Calculated properties

PBEsol+DMFT at 600 K with a fixed double counting, paramagnetic run on monoclinic lanthanum titanium oxide LaTi6O12 (space group C2/m), double counting: fixed, bands: pbesol, kelvin: 600 finished: paramagnet's gap by DMFT = 0.0 eV, mass enhancement by DMFT = 1.60, electronic heat capacity coefficient γ by DMFT, per formula unit = 46.9 mJ/(mol K²), paramagnet's largest lasting local moment along one axis by DMFT = 0.45 μB, largest instantaneous local moment along one axis by DMFT = 1.30 μB
hybrid DFT (HSE06) run on triclinic calcium molybdenum oxide Ca2MoO5 (space group P1) finished: calculated band gap = 3.5 eV
DFT-PBEsol run on orthorhombic palladium indium silicide Pd4InSi(001) (space group Pnma) finished: work function = 4.6 eV
r²SCAN+U run on O3-NaCrO2 finished: bulk modulus = 137 GPa
diffusion Monte Carlo on cohesion (with LDA's fixed nodes, against r²SCAN+rVV10) run on rhombohedral SrSiF6 (space group R-3m) finished: correction by diffusion Monte Carlo to the cohesive energy = -0.05 eV per atom
hybrid DFT (HSE06) run on tetragonal CuGa2AsS2 (space group I-4m2) finished: calculated least direct gap = 1.17 eV
r²SCAN+U, quasi-harmonic to first order run on LiNiPO4 (space group Pnma) finished: mean linear thermal expansion at 300 K by r2SCAN+U = 13.4 10⁻⁶/K, mean linear thermal expansion from 300 to 1000 K by r2SCAN+U = 15.5 10⁻⁶/K, mean Grüneisen parameter at 300 K by r2SCAN+U = 1.50, thermal pressure coefficient at 300 K by r2SCAN+U = 4.25 MPa/K
hybrid DFT (HSE06) run on MgSnF6 (space group R-3) finished: calculated band gap = 7.8 eV
DFT (r2SCAN) run on monoclinic Mg3Ag7Hg2 intermetallic (space group C2/m) finished: shear modulus = 22 GPa, Young's modulus = 62 GPa
r²SCANh run on orthorhombic calcium hafnium oxide Ca4Hf3O10 (space group Cmce) finished: formation energy = -3.4 eV/atom
r²SCAN+rVV10 run on Ho5Al2Bi2 (space group Cmce) (remark: 4f moments left out; the magnetic order is undecided) finished: net magnetic moment = 0.1 μB/atom
DFT (r2SCAN) run on TiV2C3 (space group Immm) finished: calculated band gap = 0.0 eV